We ran DD-r2SCAN on a vacancy of Zn next to interstitial H in InGaZnO4 (space group P2/m) (with its cations ordered, net spin 1 μB at charge 0 and 0 μB at charge -1) (remark: one charge is never the lowest (negative U)) and found that its charge-state transition level (0/−) referenced to the VBM is 1.45 eV and its charge-state transition level (0/−) under the CBM is 2.63 eV. We ran HISS on Sb_N in beta-silicon nitride (N site type: 3 × Si at mean 1.74 Å, spin polarization 1 μB at q = -1 and 0 μB at q = -2, metastable minimum used for q = -2) (remark: it has rearranged away from the named sites; one charge is never the lowest (negative U); this method missed its lab check) and found that its charge-state transition level (−/2−) referenced to the VBM is 5.23 eV and its charge-state transition level (−/2−) under the CBM is 1.40 eV. When substitutional Sn on the Se site in freestanding 1T-SnSe2 monolayer is calculated with r2SCAN+rVV10+SOC (remark: the same atoms are lower as another defect; such values missed their lab check), the charge-state transition level (2+/+) referenced to the VBM is -0.13 eV, the charge-state transition level (2+/+) under the CBM is 1.21 eV and the (+2/+1) charge transition level relative to the vacuum level is -6.42 eV. When Hg_Hf in baddeleyite-type hafnium oxide (spin magnetic moments of 0 and 1 μB in charge states 0 and -1, respectively) is calculated with HSE06, the charge-state transition level (0/−) referenced to the VBM is 1.38 eV and the charge-state transition level (0/−) under the CBM is 4.34 eV. We ran rev-vdW-DF2 on (N_S–V_S) pair, both in one S plane, in free-standing trigonal-prismatic (2H) monolayer WS2 (remark: such values missed their lab check) and found that its charge-state transition level (+/0) referenced to the VBM is -0.19 eV, its charge-state transition level (+/0) under the CBM is 2.05 eV, its (+1/0) charge transition level relative to the vacuum level is -6.12 eV, its charge-state transition level (0/−) referenced to the VBM is 0.73 eV, its charge-state transition level (0/−) under the CBM is 1.14 eV and its (0/-1) charge transition level relative to the vacuum level is -5.20 eV. When Au_Zr in monoclinic zirconia (space group #14) is calculated with G0W0 from r2SCAN + r2SCAN relaxation energies (remark: spin-orbit coupling matters here, and is left out; less sure for a partly filled d or f shell; a charge may not be stable; the host's gap may be too narrow; not converged with the cell's size; not checked against measurements), the charge-state transition level (−/2−) referenced to the VBM is 3.24 eV and the charge-state transition level (2−/3−) referenced to the VBM is 3.20 eV. When substitutional Ti on the B site (Ti_B) in freestanding monolayer h-BN is calculated with dielectric-dependent range-separated hybrid r2SCAN (remark: such values missed their lab check), the charge-state transition level (+/0) referenced to the VBM is 2.61 eV, the (+1/0) charge transition level relative to the vacuum level is -5.24 eV, the charge-state transition level (0/−) referenced to the VBM is 6.22 eV and the (0/-1) charge transition level relative to the vacuum level is -1.62 eV. When Be_Al in w-aluminum nitride is calculated with HSE06 (remark: the host's gap may be too narrow; not checked against measurements), the charge-state transition level (0/−) referenced to the VBM is 1.00 eV and the charge-state transition level (0/−) under the CBM is 4.59 eV. We ran HSE06 on interstitial Fe in AlSb (space group F-43m) (remark: a lower state may be missing; spin-orbit coupling matters here, and is left out; less sure for a partly filled d or f shell; this method missed its lab check) and found that its charge-state transition level (+/0) referenced to the VBM is 1.33 eV and its charge-state transition level (+/0) under the CBM is 0.42 eV. We ran DD-PBE0 on r2SCAN geometries on an Li atom inserted into amorphous Al2SiO5 (averaged over the lowest-energy site in each cell) (remark: not checked against measurements; a learned potential made the glass; charge or spin leaves the guest in some cells; an electronic state is unsure) and found that its charge-state transition level (+/0) referenced to the VBM is 6.92 eV. When a C_i-Ga_Si pair in diamond cubic silicon (space group #227) (total spin moment of 1 μB in the 0 charge state and 0 μB in the -1 charge state, with a metastable structure in the 0 charge state) is calculated with DD-r2SCAN, the charge-state transition level (0/−) referenced to the VBM is 0.67 eV and the charge-state transition level (0/−) under the CBM is 0.48 eV. Experiment gives InP (F-43m) a defect level above the valence band of 41 meV (for C, acceptor, P site) and a defect level above the valence band of 43 meV (for C, acceptor, photoluminescence). We ran HSE06 + a hydrogenic model with r2SCAN's band mass on C on P's site in zinc-blende InP (space group F-43m) (remark: not checked against measurements) and found that its charge-state transition level (0/−) referenced to the VBM is 0.04 eV and its charge-state transition level (0/−) under the CBM is 1.37 eV.